calcite-type gallium orthoborate by HSE06 with spin-orbit coupling where it matters, over all directions → m$_{e}$* 0.59 m0
Gd on Si(001) by r2SCAN → interfacial energy γ -2.05 J m⁻²
Fm-3m CdO(100) on P63mc ZnO(10-10) by r2SCAN+rVV10 with HSE06 band edges → valence-band offset (CdO minus ZnO) -0.0243 eV, conduction-band offset (CdO minus ZnO) -1.67 eV
WO$_{3}$ (001) (monoclinic tungsten trioxide type) with a Ni (111) overlayer by r2SCAN+rVV10 with HSE06 band edges → electron injection barrier 0.206 eV